Calculated properties

LiZrGa2 (space group P4/mmm), compare: mixture | BEEF-vdW against the same mixture relaxed again | energy in BEEF-vdW above the mixture of its competing phases 10 meV per atom
BiSc6S4 (space group Cmcm), compare: mixture | BEEF-vdW against the same mixture relaxed again | energy in BEEF-vdW above the mixture of its competing phases 17 meV per atom
MgCo6Ge6 (space group P6/mmm), compare: mixture | BEEF-vdW against the same mixture relaxed again | energy in BEEF-vdW above the mixture of its competing phases 5 meV per atom
Ru3P2 (space group P-3m1), compare: mixture | BEEF-vdW against the same mixture relaxed again | energy in BEEF-vdW above the mixture of its competing phases -21 meV per atom